DFT results

trigonal NaIrS2 (P-3m1) by mBEEF -> calculated band gap 1.54 eV
orthorhombic Zr2MnVPt4 (Cmmm) by PET-OMat-S (machine-learned potential) -> formation energy -0.72 eV/atom
rhombohedral C2GeSi7 (R3m) by DFT-PBEsol -> volume 15.9 Å³/atom
Zn4Se3Te (Cm) by DFT-PBEsol -> hole mass (harmonic mean over directions) 0.238 m_e, shear modulus (Hill average) 26.53 GPa, Young's modulus (Hill average) 69.35 GPa, Poisson's ratio (Hill average) 0.307, longitudinal speed of sound in a polycrystal 4.170 km/s
trigonal MgLaCuP2 (P3m1) by DFT-PBEsol -> calculated smallest direct gap 1.140 eV
tetragonal Sc2CuIn (P4/mmm) by DFT-HSE06 -> calculated band gap 0.00 eV
triclinic Al3GaS6 (P1) by WC -> hole mass (harmonic mean over directions) 1.381 m_e, energy of mixing from Ga2S3 and Al2S3 in the Cc structure 1.718 meV/atom
rhombohedral Ba2LaRuO6 (R-3), +1.5% biaxial strain in the (0001) plane, other dimensions held by evGW0@r2SCAN (remark: not the ground state) -> calculated band gap 2.12 eV
tetragonal LaMnFeSi2 (I-4m2) by DFT-PBEsol -> lowest optical phonon at the zone centre (negative if imaginary) 157.1 cm⁻¹
orthorhombic Al4GaP4As (Imm2) by HSE12s -> calculated band gap 2.17 eV
AgGaTe2 (R3m) by DFT-HSE06 -> density of states within about 0.2 eV of the Fermi level 0.117 states/eV per atom
rhombohedral Ti2PdN (R-3m) by DFT-PBEsol -> phonon-limited resistivity at 300 K 23.4 μΩ cm